DFT results

phonons alone in r²SCAN, at 300 K run on hexagonal Ru2B3 [P6_3/mmc, hexagonal] finished: mean free path of conduction electrons at room temperature with the r2SCAN meta-GGA = 30.7 nm
derived from AMSET without the carriers' screening of phonons (r²SCAN's bands fitted to HSE06's, with spin-orbit coupling), and from the phonons' Boltzmann equation (r²SCAN+rVV10) run on tetragonal InMg2CuSe4 [I-42m, tetragonal], temperature: 300 finished: n-type zT_max at 600 K with κ_lat extrapolated from 300 K = 0.094
r²SCAN+rVV10 run on trigonal ZrSeS [P3m1, trigonal] finished: lattice thermal conductivity along the a axis at room temperature from the Boltzmann transport equation with r2SCAN = 12.56 W m-1 K-1, κL along b at room temperature (r2SCAN, phonon BTE) = 12.56 W m-1 K-1, r2SCAN BTE lattice thermal conductivity along c at room temperature = 3.15 W m-1 K-1, phonon mean free path at which the normalized cumulative κL reaches 0.5 (BTE with r2SCAN, T = 300 K) = 67.2 nm, isotopically pure average lattice thermal conductivity at room temperature (r2SCAN, BTE) = 9.61 W m-1 K-1, four-phonon scattering rate of heat-carrying phonons normalized to their total rate at room temperature (Boltzmann equation, r2SCAN functional) = 7.0 %
r²SCAN run on kesterite-type ZnAg2GeS4 finished: crystallographic density Dx = 4.66 g/cc, formation energy ΔEcp relative to the most competing phases = -19 meV atom⁻¹, E_coh = 3.33 eV per atom; vs expt.: ZnAg2GeS4 (tetragonal): density = 4.6799 g/cm³ (calculated from X-ray cell)
r²SCAN run on orthorhombic Sc3AsSe2 [Immm, orthorhombic] finished: phonon-limited resistivity at room temperature along the most conductive direction (r2SCAN, with any spin-orbit correction) = 20.61 uOhm cm
r²SCAN+rVV10 run on rhombohedral Sn3SrTe4 [R-3m, rhombohedral] finished: incompressibility = 44 GPa
r²SCAN run on ZrGe [Pnma] finished: magnetic moment per atom = 0.00 μ_B/atom
HSEsol run on orthorhombic Te2SeO7 [Pmn2_1, orthorhombic] finished: formation energy = -0.87 eV per atom
r²SCAN+rVV10 run on (131)-oriented orthorhombic Rb5AsS4Br2 surface [Amm2, orthorhombic] (remark: perhaps lowered by a distortion) finished: surface energy σ = 0.29 J/m²
Boltzmann equation in the hybrid HSE06 run on Mg2Si5N8 [Cc] finished: coherence (tunnelling) conductivity normalised to total κL at room temperature (HSE06 + BTE) = 7.15 %, κL,max/κL,min at room temperature (HSE06, BTE) = 1.76, lowest directional lattice thermal conductivity at room temperature from the Boltzmann transport equation with HSE06 = 7.84 W m-1 K-1, phonon ⟨Γ/ω⟩ at room temperature (HSE06, BTE) = 1.27 %, direction-averaged lattice thermal conductivity κ_lat at room temperature from the HSE06 phonon BTE = 10.65 W m-1 K-1, isotropically averaged κph for 20 nm grains at room temperature at the HSE06 level = 3.31 W m-1 K-1
r²SCAN run on LuHf4N5 [R-3m] finished: magnetic moment per atom = 0.00 μ_B/atom
r²SCAN run on Ti3GeC2 MAX phase finished: intermediate-to-maximum principal plasma frequency ratio = 1, flat-surface solar absorptance = 46 %, light transmittance τv of a layer of thickness 200 nm under daylight illumination = 0.00 %, −Re(ε)/Im(ε) at a wavelength of 555 nm = 0.00, reflectance (555 nm) = 50 %, reflectance difference between polarizations at 555 nm = 2 points